Calculated properties

Calculations on MnFePt2Ni12 (space group #123) with DFT (r2SCAN) yield an electronic density of states near the Fermi level (within about 0.4 eV) of 0.951 states/eV per atom and a max. atomic spin moment ms of 3.660 μB. Calculations on FeZnSnO4 (space group #74) with hybrid DFT (HSE06) yield an electronic density of states near the Fermi level (within about 0.4 eV) of 0.027 states/eV per atom, a spin polarization near EF of -97.53 % and a max. atomic spin moment ms of 3.591 μB.